As2Ga2InSb (P3m1, no. 156), substitutional bismuth impurity at the antimony site (Bi_Sb), 1-in-4 replacement by LDA -> substitution energy 0.5 eV
(100) GeSi3TiZr surface (C2, no. 5), 8.6 Å thick film by PBE -> work function 4.0 eV
PdCd3 (Pm-3m), Cu substituting for Pd, 1 in 8 by PBE (remark: doubtful) -> DOS within ~0.4 eV of EF 0.314 states/eV per atom
(010) CdHgS4Zn2 surface (Cm, no. 8), 5.9 Å thick film by HSE06@PBE -> IP 6.7 eV
ordered Mg0.5Cd0.5F2 (P4/mmm, no. 123), neutral antisite magnesium on the cadmium sublattice (Mg_Cd), 24-site supercell by PBEsol -> average outward breathing displacement of the defect's nearest neighbours -0.100 Å, largest host-atom relaxation distance 0.103 Å
I6PtRb2 (Fm-3m, no. 225) by PBE -> effective mass of electrons 0.40 m_e
(100) HInO2 surface (Pmn2_1, no. 31), 6.7 Å thick film by PBE -> CBM depth below vacuum 5.1 eV
stannite CdCu2SnTe4, neutral cadmium monovacancy (V_Cd), 32 atoms per supercell, pure elements as reference by r2SCAN -> E_f 1.7 eV
Ag3Au (Pmmn, no. 59) by PET-OMat-S (machine-learned potential) -> mean atomic volume 18 Å³ per atom
(110) zinc-blende Si0.5Ge0.5 surface, hydrogen-terminated film, 11.7 Å thick by PBE0@PBE -> calculated Eg 2.2 eV; vs experimental value: Si0.5Ge0.5 (alloy, amorphous): optical gap = 1.43 eV (film, hydrogenated a-Si,Ge:H, about 50 at.% Ge, magnetron sputtered, Tauc plot)
HfS3SeZr (P3m1, no. 156), substitutional phosphorus impurity at the sulfur site (P_S) (site 1 of 3), 1-in-12 replacement by PBE (remark: doubtful: it includes the strain energy of another functional's geometry) -> substitution energy 2.6 eV
KSb2 (C2/m, no. 12), substitutional strontium impurity at the potassium site (Sr_K), 25% Sr doping by PBEsol+D3 -> calculated occupied-unoccupied gap 0.000 eV
CuAuTe (Cmcm) by PBEsol -> a-axis lattice constant 4.351 Å, unit cell dimension b 8.853 Å, lattice parameter c 6.756 Å, mass per unit volume 9.905 g cm⁻³, mean nearest-neighbor separation 2.563 Å, minimum atomic pair distance r_min 2.479 Å
CrMoO12W2 (Cm, no. 8) by rVV10 -> mass per unit volume 5.805 g cm⁻³, mean nearest-neighbor separation 1.750 Å, a-axis lattice constant 7.749 Å, unit cell dimension b 7.346 Å, lattice parameter c 7.453 Å, angle β between the conventional lattice vectors a and c 107.4 °
CGe3 (P3m1, no. 156) by GFN1-xTB (tight binding) -> DOS within ~0.4 eV of EF 0.133 states/eV per atom
ordered NaCl0.6Br0.4 (C2/m, no. 12) by PBE+D3 (remark: doubtful: it includes the strain energy of another functional's geometry) -> enthalpy of formation -1.9 eV/atom